Simulation summary

Crystal; System; Method; Shortest center-to-ligand Ca-N distance [Å]; d_max(Ca-N), center to ligand [Å]; Intrinsic atomic orbital partial charge on the central calcium [e]; Central-atom Ca charge from Bader charge analysis [e]
gaseous Ca(Me-amd)2; Me-amd: N,N'-dimethylacetamidinato; PBE0-D3(BJ); 2.320; 2.323; 1.75; 1.60